| crystal | symmetry | method | remark | excess enthalpy over a mechanical mixture of R-3m MnFe2Co2 and R-3m MnFe2Ni2 [meV per atom] |
|---|---|---|---|---|
| Mn3Fe6Co2Ni4 | P-1 | N12 | doubtful: it includes the strain energy of another functional's geometry | -2.534 |